First-principles data

LaAu2GaSn intermetallic (P4/nmm, no. 129), (100) surface plane, 6.8 Å film by HISS+SOC -> work function 4.05 eV
AgZn2Ga intermetallic (P4/mmm, no. 123), (110) surface plane, 9.6 Å film by mBEEF (remark: doubtful: it includes the strain energy of another functional's geometry) -> surface energy 0.36 J/m2
Cs2ZnS2 (Ibam), Rb substituting for Cs, 1 in 12 by r2SCAN -> lattice constant a 7.252 Å, lattice constant b 13.87 Å, lattice constant c 6.381 Å, mean distance from the doped site to its 10 nearest neighbours 3.612 Å, change in volume per atom -0.801 %
Sr2AgGa (Amm2), (010) surface, 6.8 Å film by HSE06 -> computed band gap 0.00 eV
TaRhNiZn intermetallic (I-4m2, no. 119), (100) surface plane, 3.9 Å film by r²SCAN+rVV10 -> work function 4.65 eV
hafnium telluride (HfTe4) (P4/mcc, no. 124), (110) surface plane, 13.8 Å film by r²SCAN+rVV10 -> surface energy 0.29 J/m2
ordered Sn0.2Ge0.8 (110) (I4_1/a, no. 88), 9.8 Å film, hydrogen-capped by SevenNet-l3i5 (machine-learned potential) -> surface energy relative to the bulk and H2 molecules 0.675 J/m²
ZrTaIr2 intermetallic (P4/mmm, no. 123), (110) surface plane, 6.3 Å film by PBEsol -> density of states within about 0.2 eV of the Fermi level 1.089 states/eV per atom
calcium iridium silicide (CaIr2Si) (I4_1/amd, no. 141), neutral calcium monovacancy, 32-atom cell, from the pure elements by r²SCAN+SOC (remark: doubtful: it includes the strain energy of another functional's geometry) -> formation energy 4.26 eV
ordered In0.5Al0.5Sb (100) (P-4m2, no. 115), 20.2 Å film by HSE06 -> surface energy 0.51 J/m2
MgCu2SiSe3Te (Cm), (010) surface, 12.2 Å film by PBEsol+U -> ionization potential 5.63 eV
MgTiFe4 intermetallic (F-43m, no. 216), neutral iron monovacancy, 24-atom cell by r2SCAN (remark: doubtful) -> density of states within about 0.4 eV of the Fermi level 0.690 states/eV per atom, spin polarisation near the Fermi level -47.63 %, net spin moment of the cell 28.83 μB, largest spin moment on one atom 2.718 μB